With GGA-PBEsol, we obtain for Hg2CdSSeTe (Imm2, orthorhombic) (remark: doubtful: it relaxed to a cell whose proportions differ from the given one's by over 8%) an enthalpy of mixing ΔH_mix from the Imm2 end members Cd3SSeTe and Hg3SSeTe of -15.5 meV per atom.

With PBE0, we obtain for HgCd2SSeTe (C2, monoclinic) (remark: doubtful: it includes the strain energy of another functional's geometry) an enthalpy of mixing ΔH_mix from the Imm2 end members Cd3SSeTe and Hg3SSeTe of -7.196 meV per atom.